Calculated properties

r²SCAN gives As4Ga4HgS (R3m, rhombohedral) (biaxially strained by +2.4% in the (10-10) plane, cell otherwise fixed) (remark: doubtful: the gap is so narrow that the bands may be inverted) an effective mass of electrons of 0.03 m0. AM05 predicts that Br2PSbSr4 (P2_1/m, monoclinic) has an effective mass of electrons of 0.24 m0. PBEsol gives Ag4GeSe4SiTe4Zn2 (C2, monoclinic) an effective mass of electrons of 0.05 m0. mBJ gives orthorhombic KNbO3 (remark: doubtful: a reported test of magnetic order or of stability may not show what is said of it) an effective mass of electrons of 0.66 m0. PBEsol predicts that Al3As2P (I-4m2, tetragonal) (remark: doubtful) has an effective mass of electrons of 0.32 m0. PBEsol+D3(BJ) predicts that CaSnO3 (R-3) (-4.5% biaxial strain in the (0001) plane, other dimensions held) has an effective mass of electrons of 0.39 m0. PBEsol gives n = 2 Ruddlesden–Popper O7Sr3Ti2 (under biaxial strain of -3% in the (110) plane) an effective mass of electrons of 0.56 m0. r²SCAN predicts that CsSb (P21/c) has an effective mass of electrons of 0.47 m0. r2SCAN+D3(BJ) gives CTe2 (Pbcn, orthorhombic) (remark: doubtful) an effective mass of electrons of 0.70 m0. PBEsol gives Cd4Se3Te (Cm, monoclinic) (under biaxial strain of +1.2% in the (100) plane) an effective mass of electrons of 0.04 m0. r²SCAN predicts that Cs3Rb2CuSbAs (R3m) has an effective mass of electrons of 0.23 m0. r2SCAN+D3(BJ) gives CsPbBr3 (P4/mbm) an effective mass of electrons of 0.25 m0. HSE06 predicts that Mg2O6SbY (R3, rhombohedral) has an effective mass of electrons of 0.43 m0. r²SCAN predicts that CoH6Rb3 (Fm-3m, cubic) has an effective mass of electrons of 0.73 m0. HSE06 predicts that Al2AuLiSe4 (I-42m, tetragonal) has an effective mass of electrons of 0.21 m0. mBEEF gives Hg2InLiS2Se2 (P-4, tetragonal) an effective mass of electrons of 0.16 m0. PBEsol gives HKSn (P2_1/m, monoclinic) an effective mass of electrons of 0.13 m0. PBEsol gives F6ITl (R-3m, rhombohedral) (at the lattice parameters of CsIF6) an effective mass of electrons of 1.33 m0. PBEsol predicts that Ba2Sc2O5 (P4/mmm) (at 6 GPa) has an effective mass of electrons of 0.68 m0. MS-PBEl gives MoNb2O8 (Cmm2, orthorhombic) (external pressure of 7.5 GPa) an effective mass of electrons of 1.35 m0. HISS gives La2O7Zr2 (Fd-3m, cubic) (under biaxial strain of +1% in the (001) plane) an effective mass of electrons of 0.82 m0. rSCAN gives CN (Pnnm, orthorhombic) (external pressure of 8 GPa) (remark: doubtful: the k-points may have missed a band edge, or a crossing of bands) an effective mass of electrons of 0.95 m0. r²SCAN predicts that BaCaO6Ti2 (Amm2, orthorhombic) has an effective mass of electrons of 0.73 m0. r2SCAN+D3(BJ) predicts that C6H2F4O2 (P2_1/c, monoclinic) has an effective mass of electrons of 0.62 m0.